Computed values

1. 5-ML WSe$_{2}$ with AbA/BaB/AcA/BaB/AbA interlayer registry, stacking listed bottom to top, anions in uppercase: r²SCAN+rVV10 spacing between the facing atomic planes of layers 1 and 2 (from the bottom) 3.267 Å, spacing between the facing atomic planes of layers 2 and 3 (from the bottom) 3.273 Å, spacing between the facing atomic planes of layers 3 and 4 (from the bottom) 3.273 Å, spacing between the facing atomic planes of layers 4 and 5 (from the bottom) 3.267 Å
2. 5-layer stack of BN in Ab Bc Cb Bc Cb stacking, stacking listed bottom to top, anions in uppercase: r²SCAN+rVV10 spacing between the facing atomic planes of layers 1 and 2 (from the bottom) 3.278 Å, spacing between the facing atomic planes of layers 2 and 3 (from the bottom) 3.272 Å, spacing between the facing atomic planes of layers 3 and 4 (from the bottom) 3.269 Å, spacing between the facing atomic planes of layers 4 and 5 (from the bottom) 3.285 Å
3. 5-layer MoSe$_{2}$ with AbA BcB AbA BcB AbA stacking, stacking listed bottom to top, anions in uppercase: r²SCAN+rVV10 spacing between the facing atomic planes of layers 1 and 2 (from the bottom) 3.252 Å, spacing between the facing atomic planes of layers 2 and 3 (from the bottom) 3.246 Å, spacing between the facing atomic planes of layers 3 and 4 (from the bottom) 3.246 Å, spacing between the facing atomic planes of layers 4 and 5 (from the bottom) 3.252 Å
4. a stack of α-In2Se3-type Ga2Se3 (fourfold side down), α-In2Se3-type Ga2Se3 (fourfold side down) and α-In2Se3-type Ga2Se3 (fourfold side up) (bottom to top) in AbBcA BcCaB CbAaC stacking, sites lettered from the bottom, anions in capitals: r²SCAN+rVV10 (remark: not checked against measurements) spacing between the facing atomic planes of layers 1 and 2 (from the bottom) 3.227 Å, spacing between the facing atomic planes of layers 2 and 3 (from the bottom) 3.223 Å
5. 3-layer stack of α-In2Se3 (fourfold side down) in AbBcA CbBaC AbBcA stacking, stacking listed bottom to top, anions in uppercase: rev-vdW-DF2 (remark: not checked against measurements; rough, as the gap is nearly or fully closed) spacing between the facing atomic planes of layers 1 and 2 (from the bottom) 2.962 Å, spacing between the facing atomic planes of layers 2 and 3 (from the bottom) 2.958 Å
6. multilayer MoS$_{2}$ (layers: 7, stacking: AbA BcB CaC AbA BcB CaC AbA), stacking listed bottom to top, anions in uppercase: r²SCAN+rVV10 spacing between the facing atomic planes of layers 1 and 2 (from the bottom) 3.104 Å, spacing between the facing atomic planes of layers 2 and 3 (from the bottom) 3.092 Å, spacing between the facing atomic planes of layers 3 and 4 (from the bottom) 3.089 Å, spacing between the facing atomic planes of layers 4 and 5 (from the bottom) 3.089 Å, spacing between the facing atomic planes of layers 5 and 6 (from the bottom) 3.093 Å, spacing between the facing atomic planes of layers 6 and 7 (from the bottom) 3.104 Å
7. a 4-layer stack of H-MoTe2 in AbA BcB AbA BcB stacking, sites lettered from the bottom, anions in capitals: r²SCAN+rVV10 spacing between the facing atomic planes of layers 1 and 2 (from the bottom) 3.569 Å, spacing between the facing atomic planes of layers 2 and 3 (from the bottom) 3.565 Å, spacing between the facing atomic planes of layers 3 and 4 (from the bottom) 3.570 Å
8. 3-layer stack of MoSi2N4 in AbBcBbA BcCaCcB AbBcBbA stacking, stacking listed bottom to top, anions in uppercase: optB86b-vdW (remark: not checked against measurements) spacing between the facing atomic planes of layers 1 and 2 (from the bottom) 2.986 Å, spacing between the facing atomic planes of layers 2 and 3 (from the bottom) 2.986 Å
9. AbA-BcB-AbA-stacked WSe$_{2}$/MoSe$_{2}$/WSe$_{2}$ heterotrilayer, site order bottom to top, uppercase = anion, coherently strained layers: rev-vdW-DF2 (remark: not checked against measurements) spacing between the facing atomic planes of layers 1 and 2 (from the bottom) 3.165 Å, spacing between the facing atomic planes of layers 2 and 3 (from the bottom) 3.165 Å
10. a 3-layer stack of WSi2N4 in AbBcBbA CaAbAaC AcCbCcA stacking, sites lettered from the bottom, anions in capitals: LDA (remark: not checked against measurements) spacing between the facing atomic planes of layers 1 and 2 (from the bottom) 3.001 Å, spacing between the facing atomic planes of layers 2 and 3 (from the bottom) 2.851 Å
11. a stack of MoS2, WS2 and WS2 (bottom to top) in AbA BcB CbC stacking, sites lettered from the bottom, anions in capitals, strained to a common lattice: optB86b-vdW (remark: not checked against measurements) spacing between the facing atomic planes of layers 1 and 2 (from the bottom) 3.056 Å, spacing between the facing atomic planes of layers 2 and 3 (from the bottom) 3.076 Å
12. an 8-layer stack of WS2 in AbA BcB CaC AbA BcB CaC AbA BcB stacking, sites lettered from the bottom, anions in capitals: r²SCAN+rVV10 spacing between the facing atomic planes of layers 1 and 2 (from the bottom) 3.132 Å, spacing between the facing atomic planes of layers 2 and 3 (from the bottom) 3.123 Å, spacing between the facing atomic planes of layers 3 and 4 (from the bottom) 3.120 Å, spacing between the facing atomic planes of layers 4 and 5 (from the bottom) 3.120 Å, spacing between the facing atomic planes of layers 5 and 6 (from the bottom) 3.120 Å, spacing between the facing atomic planes of layers 6 and 7 (from the bottom) 3.122 Å